monoclinic ordered Sc0.125Al0.875N (Cm), Ag atom occupying an Al lattice site, chemically ordered alloy, 2a site, 4 N neighbors, mean bond length 1.91 Å, elemental reservoirs / r2SCAN with HSE06 band edges (remark: not checked against measurements) / midgap formation energy: 6.69 eV / lowest-formation-energy charge state at midgap: -2 e
a single Hf adatom at an A step (with a square microfacet) of Cu(111) / transition-state theory on r2SCAN+rVV10 (remark: this method missed its lab check on barriers; the adatom is metastable, as it's lower once it enters or rearranges the surface; the prefactor is assumed, and may be tenfold off; only a scale, as the barrier is under 3 kT) / frequency per pathway of exchange descent at the step edge at 25 °C: 9.6e+11 s⁻¹ / frequency per pathway of exchange descent at the step edge at 100 °C: 1e+12 s⁻¹ / frequency per pathway of exchange descent at the step edge at 250 °C: 1.1e+12 s⁻¹ / frequency per pathway of exchange descent at the step edge at 400 °C: 1.2e+12 s⁻¹
hydroxylated HfO2(-111) of the monoclinic phase, with 2.3 terminal and 2.3 bridging OH groups per nm², reaction O-H* + InCp → O-In* + CpH (first ligand exchange), slab area 1.31 nm² per cell / transition-state theory on HSE06-D3(BJ)//r2SCAN+rVV10 (remark: r2SCAN+rVV10 missed its lab check on barriers; other bonds change too) / common logarithm of the reaction rate in s⁻¹ per open site under 1 Torr of reactant gas at 100 °C: 3.9 / common logarithm of the reaction rate in s⁻¹ per open site under 1 Torr of reactant gas at 200 °C: 3.5 / common logarithm of the reaction rate in s⁻¹ per open site under 1 Torr of reactant gas at 300 °C: 3.2 / common logarithm of the reaction rate in s⁻¹ per open site under 1 Torr of reactant gas at 400 °C: 3.1 / base-10 logarithm of the forward reaction rate constant (s⁻¹) from the adsorbed complex at 100 °C: 4.0 / base-10 logarithm of the forward reaction rate constant (s⁻¹) from the adsorbed complex at 200 °C: 6.0
Al(N(CH3)2)F2* → AlF2* + N(CH3)2* on the Al-terminated NiAl(100) surface / r2SCAN+rVV10//rev-vdW-DF2 (remark: the same calculation in rev-vdW-DF2 missed its lab check) / forward barrier E_a,fwd, referenced to the adsorbed reactant: 1.00 eV / transition-state energy relative to the gas-phase reactant: -2.38 eV
Si vacancy near the interface of nitrided SiO2 on Si(110), Si region, 2.7 Å from interface no. 1, 4 Si in the site's first coordination shell, ε_F at the Si valence band top, atoms exchanged with elemental Si / HISS (remark: one site in one model; a nearby site is lower; a lower state of another sort isn't counted; not checked against measurements) / ΔE_f, charge state -2: 6.52 eV
Hf0.5Zr0.5O2:Tb (Pca2₁, 18.8% cation-site substitution, 4.69% of O sites vacant for charge balance), fully relaxed, one Hf13Zr13Tb6O61 special quasirandom structure (SQS), single-domain, x_1 along the long axis and x_3 along P, with P referenced to fluorite / HSE06 (remark: not checked against measurements; the polar phase is strongly distorted; a more distorted form of the stress-free polar phase is lower) / piezoelectric coefficient d33: -0.5 pm/V / piezoelectric coefficient d31: 0.7 pm/V / piezoelectric coefficient d32: -1.1 pm/V / piezoelectric coefficient d15: 0.1 pm/V / piezoelectric coefficient d24: 9.2 pm/V / effective thin-film piezoelectric constant d33,f, clamped in plane, along c: -0.75 pm/V
hydrogen grain-boundary diffusion along the CSL Σ5 (210)[001] symmetric tilt boundary in face-centred cubic aluminum / r2SCAN (remark: this method missed its lab check) / segregation energy, E_seg, with respect to the most stable bulk site in Al (negative for attraction): -0.35 eV
C diffusion along the coincidence interface of Rh(111) with N-terminated wurtzite AlN(000-1), 4:3 heterointerface supercell, azimuthal angle 30°, misfit strain of -0.1% and -0.1% accommodated in AlN / PBEsol (remark: the same calculation in r2SCAN missed its lab check; an idealized interface) / barrier to interstitial diffusion of C along [-101]: 1.40 eV / barrier to interstitial diffusion of C along [1-21]: 1.40 eV
hydroxylated α-cristobalite SiO2(101) (4.9 OH/nm², single silanols), etch step (*O)3SiF + HF(g) + H2O(g) → (*O)2SiF2 + *OH + H2O(g) (HF breaking the Si-O back bond, with H2O as the proton's relay; biaxially strained by -2%), supercell cross-section 1.57 nm² / transition-state theory on HSE06-D3(BJ)//r2SCAN+rVV10 (remark: r2SCAN+rVV10 missed its lab check on barriers; the products lie above the transition state) / log10 k (k in s⁻¹, reaction from the adsorbed state, 25 °C): -12.5 / log10 k (k in s⁻¹, reaction from the adsorbed state, 250 °C): -2.3 / log10 k (k in s⁻¹, reaction from the adsorbed state, 600 °C): 3.1
orthorhombic (Pca2_1) HfO2(001) ferroelectric capacitor with W(110) electrodes at zero bias, 8 cation planes thick, bcc W strained to fit the film, abrupt single-domain model, polarization counted from cubic fluorite, with 1 O removed for each outermost cation at its top interface, polarized away from the top interface / r2SCAN+rVV10 (remark: not checked against measurements; includes any change in the interface's reconstruction) / ΔE vs. stoichiometric interface (ref. O2, 0 K, no correction): 4.50 eV per O removed
corundum (aluminum(III) oxide), Mo atom occupying an Al lattice site, net magnetization 2 μB (q = +1), 3 μB (q = 0) / HSE06 + one-dimensional multiphonon theory (remark: other routes probably dominate; such values missed their lab check badly, and real capture can be far faster) / σ_p (direct multiphonon, 300 K, q = 0): 5.5e-23 cm² / σ_p (direct multiphonon, 150 K, q = 0): 4.9e-23 cm² / σ_p (direct multiphonon, 450 K, q = 0): 1.3e-22 cm² / hole trapping coefficient at 300 K via direct multiphonon emission, trap charge state 0 prior to capture: 4.4e-16 cm³/s / thermal activation energy of σ_p near 300 K, hole capture by the defect in charge state 0: 0.03 eV
2×2 adatom structure of clean Ge(111), reaction In(CH3)3(g) → In(CH3)2* + CH3* (dissociative adsorption; In(CH3)2 goes to the Ge rest atom and CH3 to the Ge adatom) at an adatom and the nearest rest atom (bare Ge and bare Ge), periodic surface cell, 1.66 nm² / r2SCAN+rVV10 (remark: not checked against measurements) / reactant adsorption energy (negative if bound): -0.95 eV / E(product) − E(separated reactants): -1.80 eV